DFT results

crystal & space group & case & method & remark & result & observed \\
\hline
RuNi2Cu & Cm & Pt substituting for Cu, 1 in 9 & r2SCAN meta-GGA & - & density of states within about 0.4 eV of the Fermi energy 1.125 states/eV per atom; spin polarization near E$_F$ -29.52 %; largest atomic spin magnetic moment 0.788 μB & - \\
RbLiMoO4 & Cc & Zn substituting for Li, 1 in 4 & DFT (PBEsol) & - & net spin magnetization integrated over the cell 1 μB; largest atomic spin magnetic moment 0.273 μB & - \\
monoclinic O5 Pb3 Ti1 & No. 4 & Pb-site Sb (site 2 of 3), on 1 of 12 sublattice sites & r2SCAN meta-GGA & - & calculated largest energy gap near the Fermi level 2.859 eV; calculated ε(lowest unoccupied) − ε(highest occupied) 0.000 eV & - \\
BeGaAlSe4 & I-4 & neutral Al vacancy, 56-atom cell & HISS & - & calculated largest energy gap near the Fermi level 1.756 eV; net spin magnetization integrated over the cell 3 μB; largest atomic spin magnetic moment 0.382 μB & - \\
orthorhombic Cs1 P1 S1 Se2 & No. 71 & - & DFT (PBEsol) & - & shear modulus (VRH average) 4.92 GPa; Young's modulus (Voigt–Reuss–Hill average) 12.36 GPa; Poisson's ratio ν$_H$ in the Hill approximation 0.258; longitudinal sound velocity v$_l$ (polycrystalline) 2.019 km/s; S-wave velocity of the polycrystalline material 1.154 km/s & - \\
orthorhombic P1 Pd1 Sc1(001) surface & No. 62 & 11.2 Å thick & DFT (PBEsol) & - & E$_{surf}$ 1.99 J/m² & - \\
trigonal Br6 Li2 U1 & No. 163 & - & rVV10 & not the ground state & total magnetic moment per atom 0.22 Bohr magnetons per atom & - \\
tetragonal Ge1 Si4 Sn1(100) surface & No. 119 & 8.0-Å-thick slab passivated with hydrogen & r2SCAN meta-GGA & - & ionization energy 4.58 eV & - \\
Ta4MoSe10 & Cm & Bi substituting for Ta (site 3 of 4), 1 in 12 & r2SCAN meta-GGA & doubtful: it includes the strain energy of another functional's geometry & substitution energy 3.92 eV & - \\
fcc ruthenium monohydride & - & - & PBEsol+SOC & - & calculated band gap 0.00 eV & - \\
wurtzite indium monophosphide & No. 186 & In-site Ru, on 1 of 24 sublattice sites & PET-OMAD-S (machine-learned potential) & - & substitution energy 1.62 eV & - \\
WNiAl2 & Fm-3m & - & DFT-LDA & - & density of states within about 0.4 eV of the Fermi energy 0.850 states/eV per atom & - \\
TiIr2RhAl4 & R-3m & Ga substituting for Al (8-fold site), 1 in 16 & r2SCAN meta-GGA & not the ground state & lattice parameter a 4.287 Å; cell parameter along the c axis 21.00 Å; mean dopant–neighbour distance over the 8 closest atoms 2.607 Å; volume change per atom 0.060 % & - \\
L12 VCo$_3$ & - & vanadium-site Nb, on 1 of 8 sublattice sites & DFT (PBEsol) & - & density of states within about 0.4 eV of the Fermi energy 1.017 states/eV per atom & - \\
Sc6SiAs2Se3 & C2/m & neutral Se vacancy (site 1 of 2), 36-atom cell & DFT (PBEsol) & - & density of states within about 0.4 eV of the Fermi energy 0.362 states/eV per atom & - \\
L12 PtNi$_3$(311) surface & No. 221 & 5.4 Å thick & r2SCAN meta-GGA & - & total magnetic moment per atom 0.78 Bohr magnetons per atom & - \\
PbBi3Fe3TiO12 & P1 & - & HSE06 hybrid DFT & not the ground state & calculated largest energy gap near the Fermi level 2.761 eV; calculated ε(lowest unoccupied) − ε(highest occupied) 2.761 eV; largest atomic spin magnetic moment 3.981 μB & - \\
monoclinic Cd5 Mg3 Se8 & No. 6 & - & HLE17 & - & calculated largest energy gap near the Fermi level 2.165 eV; calculated ε(lowest unoccupied) − ε(highest occupied) 2.165 eV & - \\
trigonal Co7 Ni2 & No. 162 & - & DFT (PBEsol) & - & elastic tensor component C$_{13}$ 124.5 GPa; elastic tensor component C$_{33}$ 472.2 GPa; elastic tensor component C$_{44}$ 100.8 GPa; largest atomic spin magnetic moment 1.719 μB; Poisson's ratio ν$_H$ in the Hill approximation 0.290; longitudinal sound velocity v$_l$ (polycrystalline) 6.495 km/s & - \\
monoclinic Mo1 S4 W1 & No. 7 & sheet, 2L & DFT-LDA & - & calculated minimum direct band gap 1.659 eV & bulk Mo0.5W0.5S2 (alloy, P63/mmc): smallest direct gap = 1.86 eV (300 K, A exciton transition energy, exciton binding not added) \\
Pd6Au5Al & Immm & - & MACE-MPA-0 (machine-learned potential) & - & bulk modulus 142 GPa & - \\
LaYBi2 & R-3m & (11-20) surface, 11.3 Å film & TM & - & workfunction 3.67 eV & - \\
Zn2SeTe & Cm & - & DFT (PBEsol) & - & V/N 25.0 Å³ per atom & - \\
IrRh3 & I4/mmm & (100) surface, 3.8 Å film & r²SCAN+SOC & - & workfunction 5.08 eV & - \\